InN (P63mc) with Ge on 6.25% of the In sites (2.0×10²¹ cm⁻³), periodic array of neutral dopants, at the undoped r2SCAN lattice, no spin-orbit coupling | HSE06 on r2SCAN geometries (remark: not checked against measurements) | doping-induced valence band edge shift (aligned at the host cores) -0.053 eV | retained spectral weight at the valence band maximum (VBM) 85 % | germanium character of the valence band edge 0.2 % | host-core-aligned shift of the conduction band minimum (CBM) with doping -0.347 eV | band-unfolding weight of the CBM state 95 % | fraction of the conduction band edge state on germanium 4.7 %
structural model 3 of SiO2 on (001)-oriented Si, O atom (bonded to 2 Si at 1.59 to 1.70 Å with an angle of 151°; 3.8 Å from the defect's centre; 0.2 Å into the Si from the interface) at a Si vacancy (charge +1; spin moment 1 μB; 3.4 Å into the Si from the interface) in a stack | PBEsol ΔSCF on HSE06 geometries (remark: atoms' shifts narrowly missed their lab check; one small model of the interface; the mean of any spin-split line; atoms move off their sites; the defect has rebonded away from its first site) | EB(O 1s, with defect) − EB(O 1s, same atom without defect) 0.88 eV
gas-phase reaction MoCp2 + Si(NH2)(OSiH3)3 → MoH(NHSi(OSiH3)3)Cp2, second reactant: a molecular model of an amino group on oxide; surface modeled: silicon oxynitride | PW6B95-D3(BJ)//ωB97X-D3(BJ) (remark: not checked against measurements) | enthalpy change of the reaction at 298 K -100.0 kJ mol⁻¹
beta-Ga2O3 (C2/m), Hf on Ga's site next to N on O's site, in its lowest form at each charge | r²SCAN (remark: the pair may not be bound; its two charges lie on unlike sites or axes; not checked against measurements) | (+/0) level relative to the valence band maximum 0.96 eV | dε(+1/0)/dP, referenced to the VBM 4 meV/GPa | d(EC − ET)/dp, +1/0 level 41 meV/GPa
monoclinic HfO2 (P21/c), Si on Hf's site next to a vacancy of O, on the O site with 3 Hf neighbours at a mean 2.08 Å, net spin 1 μB at charge +1 and 0 μB at charge 0, in a metastable form at charge +1 | DD-r2SCAN (remark: one charge is never the lowest (negative U); such values missed their lab check) | classical (Franck-Condon) emission energy for radiative electron capture at charge +1 1.13 eV | E_abs for electron photoemission to the conduction band from q = 0 (vertical) 4.18 eV
the gas-phase ion-pair formation e⁻ + TeH(NEt2) → Te(NEt2)⁺ + H⁻ + e⁻ | r2SCAN-D4//ωB97X-D3(BJ) (remark: not checked against measurements; a ground state's spin is unsure) | thermochemical threshold at 0 K 8.92 eV
freestanding (110)-oriented nonpolar Pbcn ZrO2 thin film with a thickness of 6 cation layers, indexed with a = 5.0 Å, b = 5.6 Å, c = 5.2 Å, no adsorbates, symmetry imposed | r2SCAN on r2SCAN+rVV10 geometries (remark: not checked against measurements) | parent-crystal ΔE vs. bulk monoclinic (P21/c) 125.9 meV per cation
O vacancy near the interface of amorphous SiO2 on monolayer MoS2, 4.5 Å into the amorphous SiO2 from interface 1, total charge 0, reaction: Si-Si + H2 → Si-H + H-Si | HISS + transition-state theory with a kT/h prefactor (remark: one path at one site in one model; may include a change elsewhere in the stack; not checked against measurements) | decadic logarithm of the forward rate constant in 1/s, corrected for zero-point energy, at 125 °C -24.3 | decadic logarithm of the forward rate constant in 1/s, corrected for zero-point energy, at 400 °C -8.9 | base-10 logarithm of the reverse rate constant (s⁻¹) including zero-point energy at 125 °C -25.2 | base-10 logarithm of the reverse rate constant (s⁻¹) including zero-point energy at 400 °C -9.4
cubic BAs (F-43m), F incorporated on the As sublattice, charge q = 0, with off-site relaxation of F | HSE06 (partly with r2SCAN force constants) + T-matrix (remark: not checked against measurements; from a small supercell, whose images affect the defect strongly) | frequency of the lowest phonon-scattering resonance, sharp or broad, determined from scattering phase shifts 3.3 THz
antipolar Pbca-ZrO2 with 3.12% of the host cations replaced by barium and 6.25% by niobium, 0 GPa, Zr29Nb2BaO64 quasirandom supercell, single configuration | r²SCAN (remark: not checked against measurements) | smallest of the three pseudocubic lattice parameters 5.059 Å | intermediate pseudo-cubic cell parameter 5.118 Å | longest pseudocubic axis 5.283 Å
(111) surface of aluminum, initially bare, with 1.2 chlorine atoms added per square nanometer, recoil ejection of Cl from the surface, outermost Cl coordinated to 1 Al of the surface, kicked straight out along the normal, lateral cell area 0.83 nm², 0 K | r²SCAN | Cl–Al distance (bond to the surface, before recoil) 2.18 Å | Bader charge on the kicked Cl atom before the kick -0.83 e | average net atomic charge (Bader) per Al atom bonded to it before the recoil is applied 0.83 e
*CH3C(O)CHC(CH2)O → *CH3CCHC(CH2)O + *O on NiAl(100) (Al-terminated) | harmonic transition-state theory on rev-vdW-DF2 (remark: this method missed its lab check on barriers) | lg(k_fwd/s⁻¹) at 200 °C 8.2 | lg(k_fwd/s⁻¹) at 300 °C 9.1 | lg(k_fwd/s⁻¹) at 400 °C 9.7 | log10 of the reverse rate constant in s⁻¹ at 300 °C, per site at unit coverages 5.3